Computed values

Compound, System, Method, Remark, "O 1s binding energy shift in the initial-state approximation, relative to the O mean in the pristine film [eV]", Initial-state ΔBE(O 1s) vs. the same atom without the defect [eV]
amorphous indium gallium zinc oxide with an atomic ratio of In:Ga:Zn = 1:2:1, "O atom (bonded to 1 In and 2 Ga; 2.59 Å from the defect) at interstitial H (charge -1; as H on metal; nearest metals Ga at 1.6 Å, Ga at 1.8 Å, Ga at 2.8 Å, In at 3.0 Å and Ga at 3.2 Å)", r2SCAN, "not checked against measurements; a learned potential made the glass; usually not the lowest form at this charge; without the cell's charged background, about 0.2 eV higher per unit of positive charge; with the core hole its sign may differ", -0.01, -0.05